Computed values

Calculations on a free-standing 2D crystal of PbSn₃O₄ (P4mm) (3-layer) with HSE06@PBE (remark: doubtful) yield an EA of 2.57 eV. With DFT (PBE), we obtain for the (010) facet of WGeSi (Cmmm) (12.1 Å thick film) a DOS near EF (about ±0.2 eV) of 0.485 states/eV per atom.